{"compound": "bare (0001) face of beta-Si3N4", "system": "C atom (in C9H24HfN3; bonded to 3 H, C and Hf) of the adsorbed product of the step Hf(NEtMe)4 → Hf(NEtMe)3* + NEtMe*, coverage = 0.67/nm2", "method": "HSE06 ΔSCF on r²SCAN+rVV10 geometries", "remark": "not checked against measurements; the surface is metastable, as it has a lower form; the product may have lower forms", "core-level C 1s binding-energy shift (relative to C bonded to 3 H and C in gaseous Hf(NEtMe)4) [eV]": 1.56}